| Compound | Space group | Case | Method | Remark | Result |
|---|---|---|---|---|---|
| Ta3InB | Pm-3m | - | optPBE-vdW | - | computed band gap 0.00 eV |
| Pb4HgSTe4 | R3m | - | rVV10 | doubtful: it includes the strain energy of another functional's geometry | formation energy -0.17 eV per atom |
| Mg3Hg3S4Se2 | P3m1 | - | PET-OMAD-S+D3(BJ) (machine-learned potential) | without LO-TO splitting | highest zone-center phonon 374 cm⁻¹ |
| NiSn | No. 194 | with the lattice vectors of PtSn | PET-OMat-S (machine-learned potential) | - | lowest optical phonon at the zone centre (negative if imaginary) 84.19 cm⁻¹ |